First-principles data

We ran hybrid DFT (HSE06) on polar orthorhombic HfO2 (S.G. 29, Pca21), 1.56% O site vacancies, uncompensated (σ = 0, Hf32O63 simulation cell, monodomain, direction 1 = longest axis, direction 3 = +P defined from the fluorite structure) (remark: not checked against measurements) and found that its piezoelectric constant e33 is -1.39 C/m², its piezoelectric constant e31 is -1.75 C/m², its piezoelectric constant e32 is -1.38 C/m², its piezoelectric constant e15 is -0.28 C/m² and its piezoelectric constant e24 is 0.54 C/m².